First-principles data

formula  symmetry  case  method  remark  pair interaction energy E_int (negative values indicate attraction) [eV]
Hf3ZrTiSe9Cl  -  sheet, far pair  HSE06  doubtful: it includes the strain energy of another functional's geometry  0.101
MgAl11N8As4  P3m1, No. 156  middle dopant–dopant configuration  HSE06  doubtful: it includes the strain energy of another functional's geometry  0.843
Ag11AuSn4  Pm, No. 6  well-separated dopants  r²SCAN+D3(BJ)  doubtful: it includes the strain energy of another functional's geometry  0.029
Cd9Se3Te5S  P31m, No. 157  middle dopant–dopant configuration  Stillinger-Weber (force field)  -  -0.071